compound & space group & case & method & remark & surface energy per unit area [J/m²] \\
\hline
intermetallic LiPd & No. 187 & (11-20) slab, 9.6 Å film & DFT-r2SCAN & doubtful: it includes the strain energy of another functional's geometry & 1.22 \\